- CsBH4, slab cut parallel to the (001) plane, about 14 Å thick (on the ordered crystal's own axes): HISS theoretical smallest direct gap 7.253 eV
- Ti2Ru in Cmcm, (001)-oriented surface, 11.0 Å film: HSE06 theoretical band gap 0.00 eV
- ZnMoO4 in P2/c: HSE06 theoretical widest gap near the Fermi level 3.741 eV, theoretical gap between filled and empty levels 3.741 eV; vs experiment: band gap 3.22 eV (wolframite)
- WRu2Ir in Cmcm: PBEsol+DMFT largest lasting moment of a d shell in the paramagnet 0.078 μB, largest instantaneous moment of a d shell 1.528 μB, mass enhancement of the quasiparticles 1.103
- HfZr3Au2 in P4mm, (110)-oriented surface, 6.9 Å film: MGGAC density of states within about 0.2 eV of the Fermi level 1.389 states/eV per atom
- GaAl2Sb3 in P2, Pb_Ga, 1 in 4: r²SCAN substitution energy 1.18 eV
- Y2IrNi in Fm-3m, Zr_Y, 1 in 16: HSE06 density of states within about 0.4 eV of the Fermi level 0.436 states/eV per atom
- Ti8CN4 in P-4m2, Mn_Ti (site 1 of 4), 1 in 16: r2SCAN+rVV10 density of states within about 0.4 eV of the Fermi level 0.523 states/eV per atom, spin polarisation near the Fermi level 3.64 %, net spin moment of the cell 3.279 μB, largest spin moment on one atom 3.109 μB
- fluorite CaF2: PBEsol lattice constant a 5.421 Å; vs experiment: a = 5.451 Å
- wolframite-type InVO4 in P2/c, (001)-oriented surface, 7.4 Å film: MACE-MPA-0 (machine-learned potential) surface energy 0.84 J/m²
- Tl2ReCl2Br4 in C2/m: PBEsol (remark: not the ground state) electron effective mass 0.96 electron masses
- Y5Ag in P4/mmm, Sc_Y (site 1 of 3), 1 in 20: HSE06 density of states within about 0.4 eV of the Fermi level 1.217 states/eV per atom
- Hf2NiCu3Ga2 in P3m1: r²SCAN lattice constant a 4.132 Å, lattice constant c 7.934 Å, density 10.56 g/cm³, mean distance to the nearest neighbour 2.518 Å, shortest distance between two atoms 2.451 Å
- Sn3PtS8 in R-3m: HSE06+D3(BJ) theoretical widest gap near the Fermi level 1.841 eV, theoretical gap between filled and empty levels 1.841 eV
- VH4O2Cl2 in C2/m: r²SCAN (remark: not the ground state) formation energy -1.28 eV per atom
- Cd4STe3 in Pmm2, Al_Cd (next to 4 Te), 1 in 16: r²SCAN substitution energy 0.82 eV